Simulation summary

| Crystal | Space group | Theory | Result |
|---|---|---|---|
| In₂Ga₂P₃As | R3m | PET-OMAD-S (machine-learned potential) | volume per atom 23.4 A^3/atom |
| CdHg₃BeTe₅ (cadmium mercury beryllium telluride) | R3m | r²SCAN | E_form -0.26 eV atom⁻¹ |